First-principles data

| compound | space group | case | functional | remark | result | expt. |
|---|---|---|---|---|---|---|
| HfTa2C3 | I4/mmm | - | PET-OMAD-S (machine-learned potential) | - | enthalpy of formation -0.82 eV atom⁻¹ | - |
| monoclinic NbO4Y | P2/c | (001) face, 10.6 Å film | HSE06@PBE | - | calculated Eg (direct) 5.593 eV | bulk NbO4Y (C2/c): optical gap = 4.3 eV (luminescence excitation spectrum) |
| trigonal CuPtSn2 | P-3m1 | (10-10) face, 3.5 Å film | GGA-PBE | - | density of electronic states g(E) within roughly 0.2 eV on either side of the Fermi level 0.431 states/eV per atom | - |
| rhombohedral ordered Sc0.5In0.5N | R-3m | - | GGA-PBEsol | - | directionally averaged hole effective mass (harmonic mean) 0.409 m_0 | - |
| rhombohedral MgN2Si | R-3m | (11-20) face, 5.7 Å film | DFT-LDA | doubtful: it includes the strain energy of another functional's geometry | surface energy σ 2.29 J m⁻² | - |
| orthorhombic GeO8Si2Ti | Immm | V_O^0 defect (next to 2 Si and 1 Ti), 36-atom cell, from the pure elements | GGA-PBEsol | - | formation energy E_f 5.90 eV | - |
| cubic AsGa | - | (110) face, 16.0 Å film | AM05 | - | E_vac − E_CBM 3.84 eV | electron affinity = 4.07 eV (single crystal, (110) face, photoelectric threshold minus gap) |
| monoclinic Co2Si2TiV | P2_1/m | (010) face, 3.6 Å film | GGA-PBE | - | E_vac − EF 4.58 eV | - |
| cubic Ba2O6SnTi | Fm-3m | Ta_Sn defect, 1 in 4 | r²SCAN | - | substitution energy -3.67 eV | - |
| rhombohedral ordered In0.5Al0.5Sb | R3m | S_Sb defect (next to 3 Al and 1 In), 1 in 14 | PBE+D3 | doubtful: it includes the strain energy of another functional's geometry | substitution energy -0.05 eV | - |
| CaF2 | Fm-3m | In substituting for Ca, 1 in 8 | revPBE | doubtful | cell spin magnetic moment 1 Bohr magnetons; maximum site-projected spin moment 0.299 Bohr magnetons | - |
| orthorhombic GeSe2 | Fdd2 | - | PBE0@PBE | - | calculated VBM–CBM gap 3.02 eV | GeSe2 (amorphous): optical gap = 2.2 eV (optical absorption) |
| B2 AlNi | - | (110) face, 6.1 Å film | GGA-PBEsol | - | mean nearest-neighbour (NN) spacing 2.434 Å; film thickness t from the outermost nuclear positions 4.231 Å; separation of the closest pair of atoms 2.384 Å | - |
| Si5C | P3m1 | (11-20) surface, 7.2 Å film | GGA-PBEsol | doubtful: it includes the strain energy of another functional's geometry | surface energy σ 1.10 J m⁻² | - |
| SiGe | Amm2 | (010) surface, 5.9 Å film, hydrogen-capped | GGA-PBE | - | calculated Eg (direct) 1.395 eV | - |
| hexagonal NbSe4W | P-6m2 | Nb_W^0 defect, 24-atom cell | rev-vdW-DF2 | - | density of electronic states g(E) within roughly 0.4 eV on either side of the Fermi level 0.590 states/eV per atom | - |
| rhombohedral Bi2Se3 | R-3m | - | PBE+D3(BJ) | - | lattice parameter a 4.141 Å; length of lattice vector c 28.38 Å; theoretical density 7.742 g cm⁻³; mean nearest-neighbour (NN) spacing 2.903 Å; mean interlayer spacing ⟨d⟩ 9.459 Å | a = 4.138, c = 28.64 Å (tetradymite type, hexagonal axes), density = 7.702 g/cm³ (293 K) |
| tetragonal Co2Ge2Y | I4/mmm | Fe_Co defect, 1 in 10 | GGA-PBEsol | - | substitution energy 0.23 eV | - |
| InTe | Fm-3m | neutral Te vacancy, 32-atom cell, In-rich | GGA-PBEsol | - | formation energy E_f 0.90 eV | - |
| orthorhombic BrCsI5RbSi | Imm2 | (010) face, 11.9 Å film | GGA-PBEsol | - | calculated VBM–CBM gap 0.33 eV | - |
| trigonal F3Lu | P-3m1 | (10-10) face, 6.7 Å film | GGA-PBEsol | - | ionization potential 8.71 eV | - |
| beta-Si2Sr | I4_1/amd | (110) face, 7.9 Å film | r²SCAN | doubtful: it includes the strain energy of another functional's geometry | surface energy σ 0.73 J m⁻² | - |
| rhombohedral CK4SeZn | R3m | (11-20) face, 5.5 Å film | GGA-PBEsol | - | ionization potential 0.92 eV | - |
| trigonal CMoNTi | P3m1 | - | GGA-PBE | - | density of electronic states g(E) within roughly 0.4 eV on either side of the Fermi level 0.352 states/eV per atom; electron spin polarization in an energy window around EF -0.25 %; maximum site-projected spin moment 0.527 Bohr magnetons | - |